First-principles data

## KLiBr2 (space group Cmcm)
hybrid DFT (HSE06) results
calculated bandgap: 5.64 eV

## K₂GeI₂Cl₂ (space group I4/mmm, no. 139)
hybrid DFT (HSE06) results
calculated bandgap: 1.98 eV

## Li2InGaTe4 (space group I-4)
hybrid DFT (HSE06) results
calculated bandgap: 2.47 eV

## PbZrO₃ (lead(II) zirconate) (space group P2₁/c, no. 14)
hybrid DFT (HSE06) results
calculated bandgap: 4.00 eV

## PtAgAu₃ (space group C2/c, no. 15)
hybrid DFT (HSE06) results
calculated bandgap: 0.00 eV

## Mn6O11F (space group Amm2)
hybrid DFT (HSE06) results
calculated bandgap: 0.00 eV

## ordered RbTe₀.₅S₀.₅ (space group Pnma, no. 62)
hybrid DFT (HSE06) results
calculated bandgap: 2.70 eV

## Ni₃Cr₂O₈ (space group C222₁, no. 20)
r²SCAN+U results
calculated bandgap: 0.19 eV

## LaZrNi₄Ga₂ (space group P-6m2, no. 187)
DFT (r2SCAN) results
calculated bandgap: 0.00 eV

## La₁₂Cu₆O₂₅ (space group C2, no. 5)
hybrid DFT (HSE06) results
calculated bandgap: 1.28 eV

## Tb(IO₃)₃ (space group P2₁/c, no. 14)
DFT (r2SCAN) results
remark: 4f levels left out
calculated bandgap: 4.02 eV

## NH₄AgMoSe₄ (space group P1, no. 1)
r²SCAN+rVV10 results
calculated bandgap: 0.93 eV

## CeNpAsO (space group P2₁, no. 4)
hybrid DFT (HSE06) results
calculated bandgap: 0.00 eV

## K3Ag(SO4)2 (space group P-3m1)
DFT (r2SCAN) results
calculated bandgap: 4.22 eV

## SrV₂F₆ (space group P-31m, no. 162)
hybrid DFT (HSE06) results
calculated bandgap: 3.62 eV

## La₃Ce₂UN₆ (space group C2/m, no. 12)
hybrid DFT (HSE06) results
calculated bandgap: 0.00 eV